compound	space group	case	functional	remark	result
gaseous Lu(OH)2⁻	-	singlet, anion of: dihydroxolutetium	ωB97X-D3(BJ)	-	Hirshfeld charge on Lu -0.24 e; sum of the O and H Hirshfeld charges in each hydroxo ligand -0.38 e
elementary step *Zn(acac) → *Zn + *acac over Ni(111)	-	acac: acetylacetonate	harmonic transition-state theory on optB88-vdW//rev-vdW-DF2	the same calculation in rev-vdW-DF2 missed its lab check on barriers	log10 k_f(200 °C) in s⁻¹ 6.6; log10 k_f(300 °C) in s⁻¹ 7.5; log10 k_f(400 °C) in s⁻¹ 8.0; 300 °C reverse rate constant per site at unit coverages, log10(k/s⁻¹) 10.2
amorphous In-Ga-Zn-O (In:Ga:Zn = 1:1:2)	-	O atom (neighbours Zn at 1.97 Å (which has 4 O), Zn at 2.00 Å (4 O), Zn at 2.01 Å (4 O), Zn at 2.03 Å (4 O)), no defects, quench #3, broadening = 1 eV, energy calibrated to expt. ZnO peak	LAK with a full core hole on r2SCAN geometries	such values missed their lab check; a learned potential made the glass	oxygen K-edge XAS onset (0.25 Mb cross-section threshold) 532.35 eV; O K-edge XAS intensity-weighted average energy (IWAE, 528–548 eV) 538.24 eV; energy of the 1st of 2 peaks in the oxygen K-edge X-ray absorption spectrum 535.5 eV; hν at the 2nd of 2 O K-edge absorption maxima 540.2 eV
ZnO (P63mc) with In on 1.39% of the Zn sites (5.9×10²⁰ cm⁻³)	-	periodic array of neutral dopants, at the undoped r2SCAN lattice	r²SCAN	not checked against measurements	spin-orbit correction to the Fermi energy measured from the conduction band minimum of the undoped host with rigid bands at the same electron density 0.000 eV
monoclinic (P21/c) Hf0.5Zr0.5O2 with Al on 3.12% of the cation sites and F on 1.56% of the anion sites	-	stress-free, one quasi-random Zr16Hf15AlO63F cell	r2SCAN+rVV10	-	angle between the a and c axes of the monoclinic cell (β) 99.1 °; crystal volume per cation-sublattice site 34.60 Å³
Ru	P6_3/mmc	suspended (10-10)-oriented film, 0.7 nm in thickness,, [1-210] transport at 300 K, ordered nitrogen adlayer of 8.7 atoms per nm² on top of a slab of 6 atomic layers, each face cut at a plane of ruthenium 0.78 Å above the next plane	RPBE on rescaled r2SCAN geometries	not checked against measurements; functionals differ widely on its moments	ballistic-limit G/W 11.1 G₀/nm; specific ballistic conductance G_b/A 1.21 ×10¹⁵ S/m²; area-normalized ballistic conductance relative to bulk 0.840; fraction of bulk conductivity at the same constant scattering time 0.578; percentage of ballistic conductance carried by majority-spin electrons 51 %; fraction of the adsorbate-free film's ballistic conductance along the same lattice direction 0.692
α-cristobalite SiO2(101) with 4.9 Q³ silanols/nm²	-	C atom (in C2H5Cl3Mo; bonded to 2 H, C and Mo) of the adsorbed product of the step O-MoCl4* + BEt3 → O-MoEtCl3* + BEt2Cl (earlier: MoCl5 binds at O-H and loses Cl as HCl), at a coverage of 0.61/nm²	HSE06 ΔSCF on r2SCAN+rVV10 geometries	its lab check passed, but had no case like this; the product may have lower forms	binding energy E_b of the carbon 1s level with respect to the vacuum level of the surface without adsorbates (calibrated to one measured line) 290.05 eV
amorphous Si-O-C network in which 9% of the atoms are C and none are H (model stoichiometry Si42C10O64)	-	one He atom, at one cell's lowest site, centred 2.97 Å from the nearest atom of the undisturbed glass, closest contacts He to O 2.98 Å and He to O 2.98 Å	rev-vdW-DF2 on r2SCAN+rVV10 geometries	not checked against measurements; the glass is a bond-switching model	binding energy of the dissolved species in the host (free gas as zero, negative if bound) -0.05 eV
alpha-Al2O3	-	C on the Al site paired with N on the O site, +1 charge state, S = 1/2, symmetry close to C1	PBEsol on HSE06 geometries	this charge is never the stable one	total spin population on the Al atoms 0.01 electrons; total spin population on the C atoms 0.01 electrons; total spin population on the N atoms 0.48 electrons; total spin population on the O atoms 0.49 electrons
bixbyite Y2O3	-	O-site vacancy, charge -1, spin 1/2, about C1 symmetry, nucleus: O with 4 Y at 2.21 to 2.29 Å, 4.54 Å from the atom with the most spin	DD-PBE0 on HSE06 geometries	the sign means little, as η is near 1	C_Q(¹⁷O) 1.10 MHz
InGaZnO4 quenched into the amorphous state at 3 K ps⁻¹	-	In atom (bonded to 6 O at 2.04 to 2.54 Å), melt-quench model no. 8, without defects	LAK on r2SCAN geometries	such values missed their lab check, which had only other elements; a learned potential made the glass	¹¹⁵In NQCC (C_Q) 362 MHz
β-Si3N4	-	C on the Si site paired with C on the Si site, charge -1, spin 1/2, about C1 symmetry, nucleus: C with 3 N at 1.45 to 1.47 Å, part of the defect and with the most spin	DD-PBE0 on HSE06 geometries	this charge is never the stable one	carbon-13 contact hyperfine coupling 256 MHz; dipolar ¹³C hyperfine coupling constant T (A∥ = a_iso + 2T) 74.0 MHz; Voronoi spin population of the atom 0.650 electrons
reaction 3 MoBr4(g) + SiCl4(g) + 8 H2(g) → Mo3Si(s) + 12 HBr(g) + 4 HCl(g)	-	-	ωB97M-V with measured sublimation enthalpies and rev-vdW-DF2's formation energy of the solid	this method missed its lab check	heat of reaction at 298 K (ΔH) 0.82 eV
amorphous HfO2 with 6.7 OH/nm²	-	reaction OH* + MeSO3H → O3SMe* + H2O (MeSO3H = methanesulfonic acid), simulation cell cross-section 1.19 nm²	optB88-vdW//r2SCAN+rVV10	not checked against measurements; one patch of a glass that a learned potential made; other bonds change too	ΔE, separated reactants → separated products -0.10 eV; energy of desorption of the volatile product 1.88 eV
bare Cu(111) slab	-	trimethylaluminium adsorbed on a full inhibitor layer of acetic acid (bound by AcOH → C2H3O2* + ½ H2; 6.7 per nm²), less one molecule per cell,, simulation cell cross-section 1.48 nm²	r2SCAN+rVV10	the inhibitors move aside, over an unknown barrier	minimum interatomic distance between Al of the adsorbed molecule and O of the inhibitor layer 1.89 angstrom; z-position of the precursor Al relative to the top heavy atom of the undisturbed layer -0.4 angstrom; sum of the Bader net atomic charges over the adsorbed molecule 0.16 e
interstitial Ru in amorphous Ta4N	-	atom relaxed after insertion at the largest voids, unweighted mean over sites	RPBE on r2SCAN geometries	the same calculation in r2SCAN missed its lab check; a learned potential made the glass; single hops understate the barrier to diffusion	lowest single-hop migration barrier 1.81 eV; dissolution energy at the saddle point of the lowest-barrier hop, relative to bulk Ru 1.20 eV
amorphous In-Ga-Zn-O (In:Ga:Zn = 3:1:2)	-	O atom (bonded to 3 In and 1 Zn at 1.95 to 2.23 Å), melt-quench model no. 5, without defects	r2SCAN with semicore states	such values missed their lab check; a learned potential made the glass	oxygen-17 quadrupolar coupling C_Q -0.73 MHz
H/Si(100)-(2×1) with H-Si-Si-H dimers	-	etch step (*Si)2(*SiH)CH + HCl(g) → (*Si)2CH2 + *SiHCl (HCl breaking the C-Si dimer bond; C in place of the reacting Si atom), supercell cross-section 1.18 nm²	RPBE//r2SCAN+rVV10	r2SCAN+rVV10 missed its lab check on barriers	activation energy from the adsorbed state 1.76 eV; relative TS energy (separated reactants = 0) 1.86 eV; reverse activation barrier 3.19 eV; largest energy rise from any state to a later one on the reaction profile (overall barrier) 1.86 eV
MgO with the sodium chloride structure	-	(111) film clamped to the lattice of VN, space group R-3m, pseudocubic axes a ≤ b ≤ c	r2SCAN+rVV10	not checked against measurements	a-axis lattice constant 4.137 angstrom; b 4.137 angstrom; lattice parameter c 4.137 angstrom; V_cell/Z 17.69 Å³; maximum lattice angle deviation from 90° 1.1 °
Al vacancy on the Al/Rh-terminated (110) surface of CsCl-type RhAl	-	ideal, unreconstructed surface	PBEsol + transition-state theory with r2SCAN vibrations	the same calculation in r2SCAN missed its lab check on pure metals' adatoms	log₁₀(D_∥ / cm² s⁻¹) of the defect at 300 °C, parallel to [001] -12.7; log10 of the mass-transfer surface diffusivity δ_s·D_s in cm^3/s along [001] at 100 °C, stoichiometric composition -52.2; log10 of the mass-transfer surface diffusivity δ_s·D_s in cm^3/s along [001] at 300 °C, stoichiometric composition -37.3; log10 of the mass-transfer surface diffusivity δ_s·D_s in cm^3/s along [001] at 400 °C, stoichiometric composition -33.2
Ruddlesden-Popper Ba3Sn2O7	-	stress-free, space group I4/mmm	r2SCAN+rVV10	not checked against measurements	O-projected weight of the valence band edge 0.99; Sn-projected weight of the conduction band edge 0.55; O-projected weight of the conduction band edge 0.42
gaseous TeO2	-	name: tellurium dioxide	binary-encounter-Bethe (BEB) theory on Hartree-Fock orbitals with an ωB97M-V threshold	not checked against measurements	k_ion (Maxwellian electrons, k_BT = 2 eV) 1.1e-16 m³/s; k_ion (Maxwellian electrons, k_BT = 3 eV) 1.1e-15 m³/s; k_ion (Maxwellian electrons, k_BT = 5 eV) 7.7e-15 m³/s; k_ion (Maxwellian electrons, k_BT = 10 eV) 4.3e-14 m³/s
gaseous GaH(NH2)2	-	name: diamidohydridogallium	ωB97M-V without VV10//ωB97X-D3(BJ)	-	permanent dipole moment 0.61 D
Be-doped GaN (P63mc, 6.25% of Ga sites substituted, 2.7×10²¹ cm⁻³)	-	periodic neutral impurities, r2SCAN lattice of the undoped host, spin-orbit coupling neglected	r²SCAN	the same calculation in HSE06 missed its lab check; the Fermi level is uncertain	doping-induced increase in optical bandgap 0.489 eV